First-principles data

| Crystal | Space group | Case | Functional | Remark | Result |
|---|---|---|---|---|---|
| Rh on free-standing 1L h-BN with a V_B under +6% biaxial strain (tensile) | - | - | rev-vdW-DF2 on r2SCAN+rVV10 geometries | not checked against measurements; leaving the opening costs more | barrier to pass through the sheet from where it lands 1.05 eV |
| low-density a-InGaZnO4 (ρ = 5.53 g/cm³) | - | O atom (bonded to 2 In and 1 Ga; 3.21 Å from the defect) at interstitial H (charge +1; as a hydroxyl; nearest metals In at 2.6 Å, In at 2.6 Å, In at 2.7 Å, Ga at 2.8 Å and Ga at 2.8 Å) | LAK on r2SCAN geometries | such values missed their lab check; a learned potential made the glass; includes a lasting rearrangement of the glass | quadrupole coupling C_Q of ¹⁷O 4.52 MHz |
| CHOH(a) → HCO(a) + H(a) on the W(110) facet | - | - | rev-vdW-DF2 | this method missed its lab check | activation barrier from the adsorbed reactant 0.62 eV |
| C | #227 | under [110] uniaxial compressive stress | r2SCAN | - | volume change (at 22.8% compressive strain) -19.2 %; volume change (at 24% compressive strain) -19.0 %; volume change (at 24.5% compressive strain) -19.0 %; volume change (at 25% compressive strain) -18.1 %; volume change (at 26% compressive strain) -12.8 % |
| clean Si(001)-2x1 | - | reaction PH3(g) → PH2* + H* (dissociative adsorption; PH2 goes to the Si atom and H to the As atom) at the two atoms of one dimer (bare Si and bare As), lateral cell area of 2.36 nm² | r2SCAN+rVV10 | - | length of the new P-Si bond in the product 2.26 Å; length of the new H-As bond in the product 1.51 Å |
| cubic AlSb | - | substitutional oxygen on the antimony site (O_Sb), μi = μi(pure element) for every species | r2SCAN+rVV10 with HSE06 band edges | not checked against measurements | formation energy with Fermi level in mid gap -1.54 eV; most stable charge with Fermi level in mid gap -1 e |
| gas-phase dissociative ionization e⁻ + MoCp(CO)(NO) → MoCp(NO)⁺ + CO + 2 e⁻ | - | - | PBE0-D3(BJ)//ωB97X-D3(BJ) | not checked against measurements; the double hybrid and the other functionals disagree | thermochemical threshold energy at 0 K 8.58 eV |
| cyclo[CH(CH3)CH2CH2CH2CH2]_ads → cyclo[C(CH3)CH2CH2CH2CH2]_ads + H_ads at the rhodium (111) surface | - | - | optB88-vdW//rev-vdW-DF2 | not checked against measurements | reaction energy (each species adsorbed separately) 0.20 eV |
| gaseous CH2FCF2 | - | name: 1,1,2-trifluoroethyl radical | ωB97X-D3(BJ) | - | Hirshfeld spin population on the C atom that bears no H 0.65; Hirshfeld spin population on the CH2 group 0.08 |
| Al grown pseudomorphically on Pd(111) | - | - | PBEsol | the same calculation in r2SCAN+rVV10 missed its lab check on wetting | energy per atom to add monolayer 1 from the unstrained bulk metal (negative if it wets) -1.06 eV; energy per atom to add monolayer 2 from the unstrained bulk metal -0.12 eV; energy per atom to add monolayer 3 from the unstrained bulk metal 0.08 eV; change in surface energy from the first monolayer, against the bulk metal -2.61 J/m²; binding energy per atom of the first monolayer against free atoms (positive if bound) 4.87 eV; energy per atom to bury the first monolayer under the substrate's top layer -0.84 eV |
| bare Cu(111) | - | surface Cu atom (bonded to 9 Cu, and to C of the adsorbate; level with the adsorbate-free surface's top heavy atom; one of 3 alike) beside reacted COS (split into CO (on Cu) and S (on Cu)), coverage 1.14 per nm² | RPBE ΔSCF on r2SCAN+rVV10 geometries | its lab check passed, but had no case like this; other products may be lower | core-level Cu 2p3/2 binding energy (from the Fermi level, calibrated to one measured line) 933.04 eV; core-level Cu 2p3/2 binding-energy shift (relative to the substrate's own line) 0.23 eV |
| nitrogen incorporated in place of oxygen in an amorphous oxide of In, Ga and Zn in the atomic ratio 3:1:1 | - | at the oxygen site bound to gallium at 1.85 and 1.95 Å and to indium at 2.16 Å before defect formation | r2SCAN | a learned potential made the glass; not checked against measurements, and a related check on crystals missed; a single hole may be bound too weakly; one site in one model | transition level below conduction band (+1/0) -0.05 eV; transition level above valence band (+1/0) 1.00 eV |